Computed values

4.5 HCl/nm² adsorbed on hydroxylated monoclinic ZrO2(-111) with an initial bridging-OH coverage of 4.5 nm⁻², 1.33 nm² cell by r2SCAN+rVV10 (remark: a rebuilt layer, which a real surface needn't reach) → mean QTAIM (Bader) atomic charge of added H bonded to 1 O 0.63 e, average H–O distance for added H with 1 bonded O neighbours 0.978 angstrom
initially clean wurtzite ZnO(10-10) surface after adsorption of 6.0 H atoms per nm², 1.34 nm² cell by r2SCAN+rVV10 → mean QTAIM (Bader) atomic charge of added H bonded to 1 O 0.59 e, average H–O distance for added H with 1 bonded O neighbours 0.970 angstrom